DFT results

At the r2SCAN+rVV10 level, cubic Cs2MnAl(CN)6 (space group #225) shows a shear modulus G of 27 GPa and a Young modulus of 72 GPa.